Calculated properties

atomic I adsorbed on Si-terminated TaSi2(10-12) precovered with 15.7 F per nm², 1.53 nm² cell | rev-vdW-DF2 (remark: the surface itself rearranges; the layer rearranges into a lower form than its reference; the layer has a lower arrangement that the search missed; the search may have missed a lower arrangement of the layer; may include a further rebuilding of the surface) | shortest I–Si bond length between adsorbate and surface: 2.45 Å